Compound, Symmetry, Functional, Result
BrCl11O6Pd12, "P2_1, #4", "r2SCAN with the gap of HSE06, with independent particles", "k (film, λ = 193 nm) 1.15; real part of the film's complex refractive index at 193 nm 2.15"
O6Si2V, "C2/c, #15", "r2SCAN+U with the gap of HSE06, with independent particles", "k (film, λ = 193 nm) 0.48; real part of the film's complex refractive index at 193 nm 1.79"
Ga5O18Pd17Th10, "I4/mmm, #139", "r2SCAN, with independent particles", "k (film, λ = 193 nm) 1.09; real part of the film's complex refractive index at 193 nm 2.25"
LiScAu6, Fm-3m, "r2SCAN, with independent particles", "k (film, λ = 193 nm) 1.47; real part of the film's complex refractive index at 193 nm 1.25"
Mg2TaN3, C2/m, "r2SCAN with the gap of HSE06, with independent particles", "k (film, λ = 193 nm) 1.00; real part of the film's complex refractive index at 193 nm 1.97"
B19 IrW, "Pmma, #51", "r2SCAN, with independent particles", "k (film, λ = 193 nm) 2.90; real part of the film's complex refractive index at 193 nm 1.58; layer thickness d (OD = 3, λ = 193 nm) 37 nm"
alpha-lanthanum dicarbide, -, "r2SCAN, with independent particles", "k (film, λ = 193 nm) 0.96; real part of the film's complex refractive index at 193 nm 2.28"
Hf2Pt4InSn, P-3m1, "r2SCAN, with independent particles", "k (film, λ = 193 nm) 2.14; real part of the film's complex refractive index at 193 nm 1.83; layer thickness d (OD = 3, λ = 193 nm) 50 nm"
Cu2SnS2Cl2, R-3m, "r2SCAN, with independent particles", "k (film, λ = 193 nm) 1.10; real part of the film's complex refractive index at 193 nm 1.97"
InCl, Fm-3m, "r2SCAN with the gap of HSE06, with independent particles", "k (film, λ = 193 nm) 1.81; real part of the film's complex refractive index at 193 nm 1.27"
CuIr3Y2, "R-3m, #166", "r2SCAN, with independent particles", "k (film, λ = 193 nm) 2.04; real part of the film's complex refractive index at 193 nm 1.70; layer thickness d (OD = 3, λ = 193 nm) 53 nm"
CaY4ReIr2AlH24, R3m, "r2SCAN with the gap of HSE06, with independent particles", "k (film, λ = 193 nm) 1.26; real part of the film's complex refractive index at 193 nm 2.55"
In5N4O, "P-3m1, #164", "r2SCAN, with independent particles", "k (film, λ = 193 nm) 1.21; real part of the film's complex refractive index at 193 nm 1.97"
B4BaRu4, "P4_2/n, #86", "r2SCAN, with independent particles", "k (film, λ = 193 nm) 1.75; real part of the film's complex refractive index at 193 nm 1.53; layer thickness d (OD = 3, λ = 193 nm) 62 nm"
ordered SrMg2In0.5GaAl0.5N4, "P2/m, #10", "r2SCAN with the gap of HSE06, with independent particles", "k (film, λ = 193 nm) 1.15; real part of the film's complex refractive index at 193 nm 2.27"
Ca6O12Pd3Sr, "P2/c, #13", "r2SCAN with the gap of HSE06, with independent particles", "k (film, λ = 193 nm) 1.21; real part of the film's complex refractive index at 193 nm 2.26"
GaI2Pd5, "I4/mmm, #139", "r2SCAN, with independent particles", "k (film, λ = 193 nm) 1.26; real part of the film's complex refractive index at 193 nm 1.87"
Fe5O9Ti, "Cc, #9", "r2SCAN with the gap of HSE06, with independent particles", "k (film, λ = 193 nm) 1.33; real part of the film's complex refractive index at 193 nm 2.02"
Br2Mg2Te, "R3m, #160", "r2SCAN with the gap of HSE06, with independent particles", "k (film, λ = 193 nm) 1.44; real part of the film's complex refractive index at 193 nm 2.67"
rock-salt LaO, Fm-3m, "r2SCAN, with independent particles", "k (film, λ = 193 nm) 0.45; real part of the film's complex refractive index at 193 nm 2.38; layer thickness d (OD = 3, λ = 193 nm) 232 nm"
AuBi2Hf5, "Pnma, #62", "r2SCAN, with independent particles", "k (film, λ = 193 nm) 2.36; real part of the film's complex refractive index at 193 nm 1.75; layer thickness d (OD = 3, λ = 193 nm) 45 nm"
OSeSi, "P2_1/c, #14", "r2SCAN with the gap of HSE06, with independent particles", "k (film, λ = 193 nm) 0.37; real part of the film's complex refractive index at 193 nm 2.65"
Nb4S8Zn, "F-43m, #216", "r2SCAN with the gap of HSE06, with independent particles", "k (film, λ = 193 nm) 2.21; real part of the film's complex refractive index at 193 nm 2.53; layer thickness d (OD = 3, λ = 193 nm) 46 nm"
AlEr4, "I4/mmm, #139", "r2SCAN, with independent particles", "k (film, λ = 193 nm) 1.50; real part of the film's complex refractive index at 193 nm 1.13"